With HSE06, we obtain for an Ag(Si) center in 3C-SiC (3C polytype, charge +1, spin 1, about C3v symmetry, nucleus: Si with 4 C at 1.88 to 1.89 Å, 1.88 Å from the atom with the most spin, mean of 3 alike) (remark: the isotropic part lacks core polarization) a smallest-magnitude principal value of the ²⁹Si hyperfine tensor of 9.96 MHz, a ²⁹Si A-tensor principal component of second-largest magnitude of 10.0 MHz and a ²⁹Si HF tensor principal value Aii (largest in magnitude) of 10.4 MHz.
Calculations on Te(Si)-Au(Si) in Si (charge +1, spin 1, about C3v symmetry, nucleus: Si with 3 Si at 2.32 to 2.34 Å and 1 Au at 2.40 Å, 2.4 Å from the atom with the most spin, mean of 3 alike) with HSE06 (remark: the ground state is unsure; the isotropic part lacks core polarization) yield a smallest-magnitude principal value of the ²⁹Si hyperfine tensor of -25.0 MHz, a ²⁹Si A-tensor principal component of second-largest magnitude of -25.5 MHz and a ²⁹Si HF tensor principal value Aii (largest in magnitude) of -71.6 MHz.